When Se substituting for As in K2SiAs2 [Ibam] (1 in 12) is calculated with DFT (r2SCAN), the M_tot per cell is 1 μ_B and the largest local magnetic moment (spin contribution) is 0.242 μ_B.
We ran DFT-PBEsol on the neutral In vacancy (V_In) (site 1 of 4) in scandium indium gallium nitride (ScIn4GaN6) [Cm] (supercell size: 36 atoms) and found that its M_tot per cell is 3 μ_B and its largest local magnetic moment (spin contribution) is 0.549 μ_B.
When Pb on the Ga site (Pb_Ga) in Cu2Ga2S3Te [C2] (1 out of 8) is calculated with DFT (r2SCAN) (remark: doubtful: the moment doesn't fit the electron count, so bands are partly filled on this k-mesh), the M_tot per cell is 0.873 μ_B and the largest local magnetic moment (spin contribution) is 0.096 μ_B.
We ran DFT (r2SCAN) on a neutral As vacancy in InAl3As2Sb2 [Cmm2] (32-atom cell) (remark: doubtful: the moment doesn't fit the electron count, so bands are partly filled on this k-mesh) and found that its M_tot per cell is 0.778 μ_B and its largest local magnetic moment (spin contribution) is 0.090 μ_B.
When neutral Cu in an interstitial position (Cu_i) in monoclinic BaCO3 (supercell size: 40 atoms) is calculated with vdW-DF2, the M_tot per cell is 1 μ_B and the largest local magnetic moment (spin contribution) is 0.458 μ_B.
When P substituting for Se in CdInAlSe4 [I-4] (1 in 20) is calculated with GAM, the M_tot per cell is 0.999 μ_B and the largest local magnetic moment (spin contribution) is 0.380 μ_B.
We ran DFT-PBEsol on the neutral S vacancy (V_S) (6-fold site) in barium zirconium sulfide (Ba6ZrS8) [Fm-3m] (supercell size: 30 atoms) (remark: doubtful: the moment doesn't fit the electron count, so bands are partly filled on this k-mesh) and found that its M_tot per cell is 0.560 μ_B and its largest local magnetic moment (spin contribution) is 0.017 μ_B.
We ran LDA+U on Nb on the Sn site (Nb_Sn) in zinc tin antimonide (ZnSnSb2) [I-42d] (1 out of 8) (remark: doubtful: the moment doesn't fit the electron count, so bands are partly filled on this k-mesh) and found that its M_tot per cell is 0.751 μ_B and its largest local magnetic moment (spin contribution) is 0.481 μ_B.
We ran r2SCAN+rVV10 on Zn on the Ga site (Zn_Ga) (site 1 of 2) in scandium gallium aluminum nitride (ScGa3Al2N6) [P-4m2] (1 out of 12) (remark: doubtful) and found that its M_tot per cell is 0.333 μ_B and its largest local magnetic moment (spin contribution) is 0.103 μ_B.
We ran r2SCAN+rVV10 on Ir on the Os site (Ir_Os) in OsHCl6 [C2/m] (1 out of 4) and found that its M_tot per cell is 1 μ_B and its largest local magnetic moment (spin contribution) is 1.657 μ_B.
When a neutral Ba-on-In antisite (Ba_In) in BaIn2S2Se2 [Cccm] (supercell size: 28 atoms) is calculated with DFT (r2SCAN), the M_tot per cell is 1 μ_B and the largest local magnetic moment (spin contribution) is 0.180 μ_B.
When O on the N site (O_N) (site 2 of 3) in magnesium chromium nitride (Mg3CrN4) [Pmn21] (1 out of 16) is calculated with DFT (r2SCAN), the M_tot per cell is 1 μ_B and the largest local magnetic moment (spin contribution) is 0.836 μ_B.
When P substituting for C in NaCN4H3O [Pmma] (1 in 4) is calculated with r2SCAN+rVV10, the M_tot per cell is 1 μ_B and the largest local magnetic moment (spin contribution) is 0.212 μ_B.
We ran DFT (r2SCAN) on a neutral Al-on-Ge antisite (Al_Ge) (site 1 of 2) in Al2Ge2O7 [P21/m] (supercell size: 44 atoms) and found that its M_tot per cell is 1 μ_B and its largest local magnetic moment (spin contribution) is 0.426 μ_B.
When Sb on the Fe site (Sb_Fe) (15-fold site) in xifengite (Fe5Si3) (1 out of 20) is calculated with HSEsol (remark: doubtful), the M_tot per cell is 39.77 μ_B.
We ran PBEsol0 on Hf substituting for In (site 2 of 3) in ZnIn3AsSe4 [P1] (1 in 12) (remark: doubtful) and found that its M_tot per cell is 0.500 μ_B and its largest local magnetic moment (spin contribution) is 0.259 μ_B.
We ran DFT-PBEsol on Bi on the W site (Bi_W) in tungsten lead oxide (WPbO4) [P213] (1 out of 4) and found that its M_tot per cell is 0.995 μ_B and its largest local magnetic moment (spin contribution) is 0.186 μ_B.
When As on the S site (As_S) in SrCuSF [P4/nmm] (1 out of 8) is calculated with HLE16 (remark: doubtful), the M_tot per cell is 0.348 μ_B and the largest local magnetic moment (spin contribution) is 0.082 μ_B.
When a neutral Co-on-Sr antisite (Co_Sr) in strontium cobalt rhenium oxide (Sr2CoReO6) [P21/c] (supercell size: 40 atoms) is calculated with DFT-PBEsol (remark: not the ground state), the M_tot per cell is 11 μ_B and the largest local magnetic moment (spin contribution) is 2.312 μ_B.
We ran PBE0 on Ge substituting for Ga (site 4 of 6) in Ga3P2As [P3m1] (1 in 18) (remark: doubtful) and found that its M_tot per cell is 1 μ_B.
We ran r2SCAN+rVV10 on Bi substituting for Te (site 3 of 3) in CdZn3SeTe3 [R3m] (1 in 12) (remark: doubtful: the moment doesn't fit the electron count, so bands are partly filled on this k-mesh) and found that its M_tot per cell is 0.560 μ_B and its largest local magnetic moment (spin contribution) is 0.124 μ_B.
When Br on the Se site (Br_Se) (site 2 of 3) in Rb2Sb2SSe3 [P1] (1 out of 12) is calculated with DFT (r2SCAN), the M_tot per cell is 1 μ_B and the largest local magnetic moment (spin contribution) is 0.302 μ_B.
When Rh on the Ga site (Rh_Ga) (2-fold site) in Fe-Ga compound FeGa3 [P42/mnm] (1 out of 24) is calculated with DFT (LDA) (remark: doubtful: the moment doesn't fit the electron count, so bands are partly filled on this k-mesh), the M_tot per cell is 1.686 μ_B and the largest local magnetic moment (spin contribution) is 0.538 μ_B.
When a neutral Rb vacancy in Rb2CuF5 [P4/mmm] (32-atom cell) is calculated with r2SCAN+D3(BJ)-ATM (remark: doubtful), the M_tot per cell is 0.001 μ_B and the largest local magnetic moment (spin contribution) is 1.005 μ_B.